{"compound": "Cl-adsorbed Ge(100) (θ = 12.5 Cl/nm², clean starting surface: p(2×2), buckled dimers)", "system": "removal of one surface atom as GeCl2(g), periodic surface cell, 1.28 nm² in area", "method": "HSE06//r²SCAN+rVV10", "remark": "not checked against measurements; a rebuilt layer, which a real surface needn't reach; an upper bound", "ΔE_rem (minimum over sites found, any ligands supplied by the surface) [eV]": 1.30}
{"compound": "a-Al2O3 on a-SiO2", "system": "Al atom (bonded to 4 O at 1.74 to 1.82 Å; 4.7 Å from the defect's centre; 1.9 Å into the amorphous Al2O3 from the interface) at interstitial H (charge +1; 1.9 Å into the amorphous SiO2 from the interface) in a stack", "method": "PBEsol ΔSCF on HSE06 geometries", "remark": "atoms' shifts narrowly missed their lab check; one small model of the interface; the frozen core made Al's shifts 12% off in test molecules", "Al 2p CLS vs. the same atom with the defect absent [eV]": 0.34, "Al 2p core-level shift in the initial-state approximation, with respect to the same atom in the absence of the defect [eV]": 0.29, "final-state contribution to the Al 2p core-level shift relative to the same atom without the defect [eV]": 0.05}